Simulation summary

* Y5Ag2In (No. 140): DFT-r2SCAN silver electric field gradient (V_zz) -4.92 ×10²¹ V/m², EFG asymmetry parameter η at the Ag site 0.12, indium electric field gradient (V_zz) -0.43 ×10²¹ V/m², EFG asymmetry parameter η at the In site 0.00, In quadrupolar coupling constant C_Q (absolute value) 8.05 MHz, highest-frequency In NQR line 1.34 MHz
* MnNiAl12 (No. 38): DFT-r2SCAN number of electrons in occupied 3d states per Mn atom 6.2, occupied Mn 3d band center relative to the Fermi level -2.14 eV, number of electrons in occupied 3d states per Ni atom 8.9, occupied Ni 3d band center relative to the Fermi level -3.14 eV, number of electrons in occupied 3p states per Al atom 2.1, occupied Al 3p band center relative to the Fermi level -4.59 eV
* FeCo6 (C2/m): DFT-r2SCAN ρ × λ (worst axis) 6.46 ×10⁻¹⁶ Ω m², degree of spin polarization of the current 59 %
* Sc3TaCo4 (P4/mmm): DFT-r2SCAN bulk elastic modulus 125 GPa
* LaSiBO5 (P31): r²SCAN shifted to the HSE06 gap long-wavelength index of refraction 1.73, high-frequency relative permittivity 2.98, real part of the complex refractive index at 589 nm 1.74, long-wavelength refractive-index anisotropy 0.010, birefringence at 589 nm 0.011, Abbe value 76
* HfTiS4 (C2/m): r²SCAN+rVV10 shifted to the HSE06 gap theoretical onset energy in excess of the band gap E_g 0.11 eV, direct absorption onset at α = 10 μm⁻¹ 1.87 eV, α at 589 nm (direct transitions only) 19 per μm, ideal solar cell efficiency for a 0.5 μm thick absorber with direct absorption only 29.1 %
* SmAu2Si2 (No. 139): DFT-r2SCAN smallest silicon–silicon separation d_min 2.32 Å, minimum Au–Si interatomic distance 2.55 Å, minimum Sm–Si interatomic distance 3.24 Å
* TaAl28 (No. 217): DFT-r2SCAN abs. cross section per particle volume (small sphere in water, 400–700 nm) 3.5 μm²/μm³, abs. cross section per particle volume (small sphere in water, 700–1350 nm) 0.96 μm²/μm³